Within HSE06+D3, rhombohedral Sc2PbTe4 [R-3m] is found to have a formation energy from the elements of -1.1 eV/atom.